Calculations on M2-phase vanadium dioxide with r²SCAN+U yield a C44 of 138 GPa, a C55 of 98.7 GPa, a C66 of 123 GPa, a C15 of 29.2 GPa, a C25 of 25.9 GPa and a C35 of 34.5 GPa.